DFT results

1. Ge2AlTaO6 (space group Pmm2): hybrid DFT (HSE06) (remark: doubtful: it includes the strain energy of another functional's geometry) formation energy -2.10 eV/atom